First-principles data

DFT (r2SCAN) gives Ir6Ti5Sc (Immm) (remark: metallic, and in good metals electrons carry most of the heat) a bulk over shear modulus of 2.61, a longitudinal sound speed of 5.14 km/s, a transverse sound speed of 2.59 km/s, a mean sound speed of 2.90 km/s, a Debye temperature of 349 K and a minimum lattice thermal conductivity of 0.94 W/(m K).
DFT (r2SCAN) gives GaCa5Si2 (I4/mcm) (remark: metallic, and in good metals electrons carry most of the heat) a bulk over shear modulus of 1.47, a longitudinal sound speed of 5.51 km/s, a transverse sound speed of 3.29 km/s, a mean sound speed of 3.64 km/s, a Debye temperature of 358 K and a minimum lattice thermal conductivity of 0.73 W/(m K).